Crystal  Space group  Case  Functional  Result
Pt₉FeMn₂  P3̄m1  -  HSE06  electronic density of states near the Fermi level (within about 0.4 eV) 0.423 states/eV per atom; near-E_F spin polarization 10.84 %; highest spin moment of any atom 4.339 μB
PbSi₂  P2/m  -  MS2  electronic density of states near the Fermi level (within about 0.4 eV) 0.125 states/eV per atom
NbTaN₂  Amm2  -  BEEF-vdW  electronic density of states near the Fermi level (within about 0.4 eV) 0.199 states/eV per atom; formation energy referenced to the P63/mmc phases of NbN and TaN -6.064 meV per atom
Zn₃VNb₂Ti₆  Cmmm  +2.4% biaxial strain in the (001) plane  SOGGA11  electronic density of states near the Fermi level (within about 0.4 eV) 1.399 states/eV per atom; strain energy per atom 5.893 meV per atom; half-trace of the in-plane stress tensor (compression negative) 2.651 GPa
Os₂GdSi₂  I4/mmm  -  LDA  electronic density of states near the Fermi level (within about 0.4 eV) 0.628 states/eV per atom; highest spin moment of any atom 6.906 μB
W₅Nb  P1̄  -  PBEsol  electronic density of states near the Fermi level (within about 0.4 eV) 0.419 states/eV per atom; maximum zone-centre vibrational frequency of the computational cell 276.9 cm-1
rhodium monoarsenide  Pnma  -  HISS+SOC  electronic density of states near the Fermi level (within about 0.4 eV) 0.295 states/eV per atom
Pt₂MnMg  Pmmm  at 1.5 GPa  PBEsol+SOC  electronic density of states near the Fermi level (within about 0.4 eV) 0.388 states/eV per atom; highest spin moment of any atom 3.798 μB; largest magnitude of the atomic orbital moment μ_L 0.030 μB